{"formula": "B3Al3As3Bi2Sb", "sg": "Cm", "xc": "GGA-PBE", "enthalpy of formation [eV per atom]": 0.13}
{"formula": "Al3B3N5Sb", "sg": "Cm", "xc": "PET-MAD-S 1.6 (machine-learned potential)", "enthalpy of formation [eV per atom]": -0.69}